Relaxed structures from a DFT study of interstitial Na at the Te core of the 30° Shockley partial in ZnTe (F-43m)

They can include metastable forms and reference structures, such as a clean host or a free molecule. Learned potentials proposed many of the starting structures, and made any amorphous part.

The defect in the dipole's cell (NaTe288Zn288, charge +1), relaxed in r2SCAN:
577
Lattice="23.1802 -21.2111 1.0321 21.8721 21.2111 -1.1864 0 0 17.2967" pbc="T T T"
Te 11.872 10.13 -0.556
Zn 29.388 11.067 -0.529
Te 29.385 13.689 -0.493
Te 16.932 6.591 -0.38
Zn 26.928 7.528 -0.41
Te 19.412 10.13 -0.379
Te 26.906 10.161 -0.431
Zn 14.385 10.995 -0.445
Zn 21.91 11.021 -0.375
Te 14.412 13.662 -0.442
Te 21.923 13.668 -0.354
Zn 16.927 14.535 -0.366
Zn 24.421 14.569 -0.386
Zn 24.52 3.981 -0.261
Te 24.453 6.62 -0.346
Zn 19.432 7.479 -0.345
Te 24.462 17.211 -0.315
Zn 19.503 18.091 -0.268
Te 22.051 3.08 -0.235
Zn 22.233 0.439 -0.068
Zn 29.673 0.508 -0.066
Te 27.244 -0.453 -0.048
Te 24.942 -3.976 0.127
Zn 19.905 -3.098 0.115
Te 12.41 -0.659 0.096
Zn 14.81 0.323 0.125
Te 17.428 -3.983 0.176
Zn 27.434 -3.105 0.156
Te 30.055 -7.493 0.291
Te 32.58 -3.914 0.282
Te 15.009 -7.522 0.358
Zn 32.561 -6.608 0.378
Zn 12.486 -3.23 0.387
Zn 10.008 -6.646 0.588
Te 9.986 -4.036 0.643
Zn 35.119 -3.14 0.65
Te 40.163 -4.018 0.741
Zn 5.092 -3.088 0.808
Te 35.359 -0.45 0.941
Te 42.817 -0.462 0.897
Te 5.197 -0.44 0.918
Zn 2.744 0.459 1.019
Zn 40.358 0.451 0.953
Te 40.551 3.093 1.175
Zn 5.51 3.978 1.276
Zn 35.69 4.1 1.329
Te 35.676 6.709 1.402
Zn 33.169 0.735 1.542
Zn 8.097 7.472 1.487
Te 10.687 2.979 1.565
Te 33.18 3.292 1.597
Zn 30.654 7.587 1.609
Te 30.65 10.204 1.618
Te 13.151 6.583 1.683
Te 28.193 6.652 1.747
Te 15.649 10.123 1.725
Zn 25.655 11.044 1.739
Zn 28.151 14.581 1.687
Zn 13.161 3.917 1.754
Zn 28.228 4.023 1.824
Te 20.703 6.611 1.827
Zn 15.655 7.463 1.769
Zn 23.191 7.502 1.814
Te 23.165 10.145 1.785
Zn 18.154 11.004 1.779
Te 18.174 13.659 1.796
Te 25.658 13.681 1.765
Zn 20.679 14.549 1.813
Te 18.294 3.074 1.893
Te 25.784 3.088 1.911
Zn 20.778 3.966 1.912
Te 20.728 17.199 1.884
Zn 23.236 18.107 1.86
Te 23.507 -0.451 2.11
Te 30.971 -0.438 2.123
Zn 11.137 0.347 2.091
Zn 18.552 0.438 2.121
Zn 25.97 0.451 2.09
Te 16.111 -0.483 2.243
Te 26.154 -18.103 2.279
Zn 21.185 -17.211 2.307
Te 21.178 -3.978 2.283
Te 28.735 -3.969 2.344
Zn 23.661 -3.097 2.271
Te 21.251 -14.567 2.387
Te 28.75 -14.574 2.403
Zn 23.756 -13.68 2.371
Te 23.775 -11.029 2.397
Zn 26.279 -10.155 2.418
Zn 18.785 -10.142 2.433
Te 18.754 -7.504 2.413
Te 26.271 -7.498 2.385
Zn 21.243 -6.623 2.367
Zn 28.774 -6.637 2.438
Zn 16.185 -3.13 2.355
Zn 31.241 -3.117 2.393
Zn 16.309 -13.65 2.474
Te 31.298 -11.065 2.509
Te 16.292 -11.025 2.512
Zn 13.765 -6.681 2.55
Te 13.739 -4.065 2.528
Zn 33.8 -10.183 2.621
Te 33.82 -7.503 2.565
Zn 11.279 -10.148 2.677
Te 11.267 -7.53 2.722
Zn 36.341 -6.67 2.747
Te 36.391 -3.998 2.814
Te 6.302 -4 2.946
Zn 8.803 -3.111 2.859
Zn 38.929 -3.13 2.907
Te 8.841 -0.485 3.11
Te 39.089 -0.467 3.099
Zn 6.423 0.487 3.088
Zn 36.661 0.506 3.126
Zn 44.072 0.453 3.071
Te 1.481 -0.448 3.166
Te 6.77 3.112 3.441
Zn 39.354 4.013 3.351
Te 36.847 3.126 3.463
Zn 9.348 3.929 3.639
Zn 34.427 7.578 3.587
Te 9.348 6.595 3.669
Zn 31.886 4.132 3.779
Te 31.924 6.734 3.755
Zn 11.865 7.448 3.825
Te 11.878 10.127 3.767
Zn 29.391 11.072 3.795
Te 29.39 13.695 3.833
Te 14.51 3.053 3.95
Te 16.934 6.598 3.945
Zn 26.93 7.531 3.914
Te 19.411 10.132 3.946
Te 26.909 10.163 3.893
Zn 14.386 10.996 3.879
Zn 21.909 11.022 3.949
Te 14.413 13.662 3.883
Zn 24.418 14.568 3.937
Te 29.489 3.126 3.993
Zn 16.999 3.947 4.034
Te 24.455 6.623 3.978
Zn 19.431 7.482 3.982
Te 21.919 13.668 3.97
Zn 16.927 14.534 3.959
Te 24.455 17.21 4.007
Te 22.055 3.082 4.089
Zn 24.523 3.984 4.063
Zn 19.501 18.09 4.057
Te 19.805 -0.456 4.292
Te 27.243 -0.451 4.275
Zn 22.263 0.443 4.266
Zn 29.672 0.508 4.257
Zn 24.92 -17.213 4.448
Te 24.941 -3.974 4.449
Zn 19.921 -3.101 4.443
Te 12.356 -0.495 4.367
Zn 14.786 0.431 4.354
Te 22.402 -18.11 4.459
Te 24.994 -14.562 4.529
Te 22.504 -7.501 4.533
Zn 24.999 -6.627 4.536
Te 17.453 -4 4.515
Zn 27.433 -3.103 4.479
Te 17.521 -14.564 4.622
Zn 20.022 -13.674 4.558
Zn 27.511 -13.692 4.567
Te 20.027 -11.031 4.588
Te 27.535 -11.031 4.586
Zn 22.524 -10.149 4.559
Te 30.056 -7.499 4.616
Zn 17.502 -6.636 4.585
Te 32.58 -3.914 4.606
Zn 15.043 -10.165 4.692
Zn 30.05 -10.176 4.663
Te 15.025 -7.542 4.695
Zn 32.56 -6.609 4.703
Zn 12.453 -3.111 4.656
Te 12.539 -11.015 4.82
Zn 10.02 -6.653 4.909
Te 10.004 -4.038 4.986
Zn 35.119 -3.14 4.974
Te 40.162 -4.019 5.065
Zn 5.085 -3.092 5.126
Te 42.814 -0.463 5.221
Te 5.175 -0.443 5.236
Te 35.36 -0.451 5.266
Zn 2.728 0.461 5.341
Zn 40.356 0.451 5.277
Zn 10.034 0.31 5.43
Te 40.548 3.094 5.499
Zn 5.516 3.975 5.612
Zn 35.691 4.099 5.653
Te 35.677 6.707 5.727
Te 10.578 2.972 5.799
Zn 8.102 7.46 5.834
Zn 33.17 0.733 5.866
Te 33.181 3.291 5.921
Zn 30.655 7.589 5.933
Te 30.652 10.206 5.942
Te 13.124 6.524 6.002
Te 15.639 10.103 6.049
Zn 28.142 14.576 6.01
Zn 13.126 3.827 6.058
Zn 28.228 4.024 6.149
Te 20.704 6.609 6.15
Te 28.194 6.653 6.072
Zn 15.626 7.435 6.09
Zn 23.19 7.5 6.138
Te 23.163 10.142 6.108
Zn 18.143 10.994 6.104
Zn 25.652 11.039 6.063
Te 18.169 13.651 6.121
Te 25.652 13.675 6.088
Zn 20.675 14.545 6.137
Te 18.297 3.072 6.215
Te 25.785 3.089 6.236
Zn 20.777 3.963 6.236
Te 20.726 17.196 6.209
Zn 23.233 18.105 6.184
Te 23.521 -0.452 6.445
Te 30.97 -0.438 6.447
Zn 18.522 0.432 6.425
Zn 25.98 0.453 6.421
Te 16.075 -0.47 6.494
Te 26.155 -18.103 6.603
Zn 21.182 -17.21 6.63
Te 21.186 -3.98 6.614
Zn 23.667 -3.098 6.599
Te 21.248 -14.566 6.711
Te 28.752 -14.577 6.733
Zn 23.754 -13.679 6.693
Te 23.773 -11.028 6.721
Zn 26.277 -10.153 6.74
Te 18.761 -7.511 6.744
Te 26.269 -7.496 6.708
Zn 21.248 -6.625 6.694
Te 28.733 -3.967 6.667
Zn 16.164 -3.114 6.657
Zn 31.24 -3.115 6.716
Zn 16.311 -13.657 6.801
Te 31.298 -11.072 6.842
Te 16.296 -11.033 6.841
Zn 18.789 -10.147 6.76
Zn 13.758 -6.643 6.848
Zn 28.772 -6.634 6.758
Te 13.711 -4.025 6.807
Zn 33.8 -10.187 6.941
Te 33.819 -7.506 6.888
Zn 11.281 -10.145 7.001
Te 11.271 -7.527 7.049
Zn 36.34 -6.671 7.071
Te 36.391 -3.998 7.139
Zn 8.76 -3.069 7.152
Zn 38.928 -3.13 7.232
Te 6.282 -4.011 7.268
Te 39.089 -0.467 7.425
Zn 6.458 0.396 7.404
Zn 44.066 0.453 7.395
Te 1.473 -0.45 7.491
Zn 36.662 0.506 7.451
Te 8.851 -0.513 7.551
Zn 39.355 4.011 7.678
Te 6.746 3.059 7.773
Te 36.847 3.125 7.788
Zn 9.318 3.822 7.946
Zn 34.428 7.578 7.91
Te 9.351 6.527 8.004
Zn 31.886 4.133 8.103
Te 31.924 6.735 8.079
Zn 11.854 7.433 8.131
Te 11.873 10.114 8.085
Zn 29.39 11.07 8.118
Zn 26.928 7.529 8.238
Te 26.907 10.162 8.217
Zn 14.381 10.99 8.198
Te 14.411 13.658 8.206
Te 29.389 13.692 8.153
Te 14.491 3.013 8.269
Te 29.49 3.125 8.317
Zn 16.971 3.93 8.341
Te 16.928 6.587 8.263
Te 24.454 6.621 8.302
Zn 19.424 7.476 8.3
Te 19.409 10.127 8.268
Zn 21.906 11.019 8.272
Te 21.918 13.666 8.294
Zn 16.925 14.532 8.282
Zn 24.416 14.565 8.261
Te 24.451 17.208 8.333
Te 22.051 3.08 8.415
Zn 24.52 3.982 8.388
Zn 19.501 18.09 8.381
Te 12.349 -0.573 8.46
Te 19.787 -0.456 8.603
Te 27.246 -0.452 8.605
Zn 14.732 0.351 8.631
Zn 22.249 0.441 8.586
Zn 29.675 0.508 8.585
Te 22.399 -18.11 8.782
Zn 24.915 -17.212 8.767
Te 17.44 -3.995 8.821
Te 24.944 -3.976 8.778
Zn 19.911 -3.1 8.763
Zn 27.435 -3.105 8.806
Te 17.523 -14.566 8.949
Te 24.99 -14.561 8.852
Zn 20.023 -13.675 8.885
Zn 27.503 -13.686 8.886
Te 20.029 -11.032 8.917
Te 27.533 -11.026 8.908
Zn 22.526 -10.15 8.885
Te 22.506 -7.502 8.861
Te 30.054 -7.49 8.938
Zn 17.497 -6.632 8.904
Zn 25.001 -6.629 8.863
Te 32.58 -3.912 8.929
Zn 15.04 -10.154 9.009
Zn 30.044 -10.162 8.98
Te 15.016 -7.529 9
Zn 32.56 -6.605 9.023
Zn 12.477 -3.097 9.003
Te 12.54 -11.015 9.143
Zn 10.016 -6.643 9.232
Te 10.005 -4.034 9.281
Zn 35.12 -3.139 9.298
Te 40.161 -4.02 9.389
Zn 5.078 -3.092 9.451
Te 42.816 -0.463 9.549
Te 35.36 -0.45 9.59
Te 5.153 -0.442 9.567
Zn 40.358 0.45 9.603
Zn 2.709 0.462 9.67
Te 40.55 3.093 9.825
Zn 5.496 3.981 9.913
Zn 35.691 4.1 9.978
Te 35.677 6.708 10.051
Zn 8.089 7.479 10.122
Zn 33.171 0.735 10.192
Te 10.671 3.008 10.173
Te 33.181 3.292 10.246
Te 13.149 6.575 10.321
Zn 30.654 7.587 10.257
Te 30.649 10.204 10.266
Zn 28.149 14.579 10.329
Zn 13.167 3.907 10.361
Te 28.193 6.651 10.396
Zn 15.652 7.46 10.407
Te 15.648 10.12 10.371
Te 23.163 10.142 10.432
Zn 18.152 11.002 10.426
Zn 25.653 11.042 10.386
Te 18.172 13.657 10.445
Te 25.656 13.68 10.411
Zn 11.045 0.35 10.459
Te 18.282 3.071 10.535
Zn 28.228 4.022 10.473
Te 20.7 6.607 10.472
Zn 23.188 7.5 10.461
Zn 20.678 14.548 10.462
Te 20.727 17.198 10.534
Zn 23.234 18.106 10.511
Te 25.784 3.087 10.56
Zn 20.767 3.962 10.558
Zn 18.533 0.435 10.748
Zn 25.97 0.451 10.744
Te 16.088 -0.496 10.769
Te 23.508 -0.452 10.768
Te 30.972 -0.438 10.774
Te 26.142 -18.102 10.927
Te 21.179 -3.978 10.936
Zn 23.662 -3.098 10.923
Zn 21.184 -17.211 10.957
Te 21.251 -14.567 11.038
Te 28.744 -14.573 11.049
Zn 23.757 -13.68 11.021
Te 23.776 -11.029 11.048
Te 26.271 -7.499 11.035
Zn 21.243 -6.624 11.018
Te 28.735 -3.969 10.994
Zn 16.179 -3.138 10.986
Zn 31.242 -3.117 11.042
Zn 16.31 -13.651 11.124
Zn 26.279 -10.156 11.067
Zn 18.785 -10.142 11.084
Te 18.754 -7.503 11.067
Zn 28.775 -6.638 11.087
Te 13.726 -4.056 11.126
Te 31.295 -11.061 11.154
Te 16.292 -11.025 11.161
Te 33.819 -7.502 11.209
Zn 13.762 -6.674 11.175
Zn 11.279 -10.151 11.324
Zn 33.799 -10.181 11.253
Te 11.267 -7.533 11.368
Zn 36.34 -6.67 11.393
Te 36.391 -3.998 11.462
Zn 8.798 -3.13 11.474
Te 6.296 -4.001 11.588
Zn 38.929 -3.131 11.556
Te 8.817 -0.482 11.644
Te 39.09 -0.467 11.749
Zn 6.388 0.487 11.722
Zn 44.069 0.453 11.726
Te 1.476 -0.45 11.827
Zn 36.663 0.506 11.776
Zn 39.354 4.014 12.001
Te 6.755 3.11 12.084
Te 36.848 3.126 12.112
Zn 9.318 3.943 12.224
Zn 34.427 7.579 12.235
Te 9.34 6.603 12.31
Zn 31.886 4.133 12.427
Te 31.924 6.735 12.404
Zn 11.85 7.475 12.431
Te 11.875 10.144 12.407
Zn 29.388 11.069 12.442
Te 26.906 10.162 12.54
Zn 14.389 11.001 12.522
Te 14.414 13.666 12.53
Te 29.385 13.693 12.478
Te 14.49 3.034 12.6
Te 29.489 3.125 12.641
Te 16.93 6.59 12.588
Te 24.453 6.62 12.626
Zn 19.43 7.477 12.627
Zn 26.927 7.529 12.562
Te 19.411 10.128 12.593
Zn 21.909 11.02 12.596
Te 21.921 13.667 12.618
Zn 16.928 14.536 12.607
Zn 24.42 14.568 12.585
Te 22.049 3.079 12.735
Zn 16.994 3.936 12.678
Zn 24.519 3.981 12.71
Te 24.46 17.211 12.655
Zn 19.503 18.091 12.707
Te 12.332 -0.579 12.78
Te 19.772 -0.456 12.935
Te 27.243 -0.452 12.926
Zn 14.802 0.356 12.857
Zn 22.239 0.44 12.914
Zn 29.673 0.508 12.908
Te 22.402 -18.11 13.11
Zn 24.919 -17.213 13.1
Te 24.941 -3.975 13.1
Zn 19.912 -3.101 13.089
Zn 27.433 -3.104 13.129
Te 24.995 -14.562 13.18
Zn 20.022 -13.673 13.208
Zn 27.511 -13.693 13.216
Te 20.027 -11.031 13.24
Te 27.536 -11.032 13.236
Zn 22.525 -10.149 13.209
Te 22.504 -7.501 13.184
Zn 17.495 -6.629 13.233
Zn 24.999 -6.628 13.186
Te 17.437 -3.989 13.161
Te 17.522 -14.562 13.272
Zn 15.041 -10.157 13.337
Zn 30.051 -10.178 13.312
Te 15.017 -7.532 13.332
Te 30.057 -7.501 13.265
Zn 32.561 -6.61 13.349
Te 32.58 -3.916 13.254
Zn 12.45 -3.178 13.279
Te 12.538 -11.014 13.469
Zn 10.013 -6.66 13.55
Te 9.989 -4.041 13.619
Zn 35.119 -3.14 13.622
Te 40.163 -4.018 13.714
Zn 5.09 -3.094 13.774
Te 35.359 -0.451 13.914
Te 42.815 -0.463 13.875
Te 5.197 -0.444 13.894
Zn 9.966 0.256 13.917
Zn 40.357 0.451 13.928
Zn 2.743 0.46 13.994
Te 40.549 3.094 14.148
Zn 5.522 3.975 14.268
Zn 35.691 4.1 14.302
Te 10.566 3.024 14.421
Te 35.677 6.708 14.375
Zn 33.17 0.734 14.514
Zn 8.105 7.455 14.491
Te 33.181 3.292 14.57
Te 13.13 6.639 14.645
Zn 30.654 7.588 14.581
Te 30.649 10.206 14.59
Zn 13.136 4.031 14.654
Te 28.192 6.652 14.72
Zn 15.669 7.465 14.737
Te 15.648 10.124 14.697
Zn 25.653 11.042 14.711
Te 25.656 13.679 14.737
Zn 28.148 14.582 14.659
Zn 28.227 4.023 14.797
Te 20.702 6.607 14.798
Zn 23.19 7.5 14.786
Te 23.164 10.143 14.757
Zn 18.155 11.005 14.752
Te 18.175 13.659 14.769
Zn 20.681 14.549 14.786
Zn 23.241 18.106 14.834
Te 18.295 3.071 14.859
Te 25.783 3.088 14.883
Zn 20.782 3.963 14.883
Te 20.732 17.199 14.858
Te 16.013 -0.456 15.136
Te 23.508 -0.453 15.089
Te 30.971 -0.439 15.096
Zn 18.488 0.431 15.069
Zn 25.97 0.451 15.067
Na 12.856 1.111 15.142
Zn 23.662 -3.098 15.246
Te 26.162 -18.104 15.253
Zn 21.183 -17.211 15.281
Zn 23.755 -13.679 15.344
Zn 21.243 -6.624 15.342
Te 21.178 -3.978 15.261
Te 28.735 -3.968 15.316
Zn 16.154 -3.11 15.308
Te 21.25 -14.566 15.36
Te 28.755 -14.578 15.384
Zn 16.31 -13.651 15.449
Te 23.775 -11.028 15.37
Zn 26.278 -10.154 15.39
Zn 18.786 -10.142 15.408
Te 18.754 -7.504 15.392
Te 26.27 -7.498 15.357
Zn 28.774 -6.636 15.408
Zn 31.241 -3.117 15.365
Te 31.3 -11.077 15.493
Te 16.293 -11.026 15.488
Te 33.819 -7.504 15.537
Zn 13.753 -6.656 15.495
Te 13.702 -4.032 15.451
Zn 33.799 -10.184 15.59
Zn 11.278 -10.144 15.649
Te 11.262 -7.524 15.696
Zn 36.34 -6.67 15.719
Te 36.391 -3.997 15.787
Zn 8.776 -3.053 15.795
Te 6.297 -4.001 15.917
Zn 38.928 -3.13 15.88
Zn 44.078 0.452 16.046
Te 8.937 -0.486 16.147
Te 39.088 -0.467 16.073
Te 1.488 -0.449 16.143
Zn 6.515 0.391 16.054
Zn 36.661 0.506 16.1
Zn 39.354 4.013 16.326
Te 6.762 3.058 16.426
Te 36.847 3.126 16.436
Zn 9.335 3.803 16.635
Zn 34.427 7.581 16.559
Te 9.359 6.516 16.662
Te 31.924 6.736 16.727
Zn 31.885 4.133 16.751
Zn 11.842 7.456 16.817
Te 14.498 3.049 16.934
Te 29.489 3.125 16.965
Zn 17.01 3.936 16.994
Te 19.764 -0.454 17.246
Te 22.404 -18.111 17.431
Zn 24.922 -17.215 17.419
Te 24.993 -14.563 17.501
Zn 20.023 -13.674 17.532
Zn 27.506 -13.687 17.539
Zn 22.526 -10.15 17.533
Te 22.505 -7.502 17.507
Zn 25 -6.629 17.51
Te 17.522 -14.564 17.596
Te 20.028 -11.031 17.563
Te 27.535 -11.028 17.557
Zn 30.047 -10.165 17.633
Zn 17.49 -6.625 17.553
Zn 15.038 -10.149 17.659
Te 12.538 -11.012 17.791
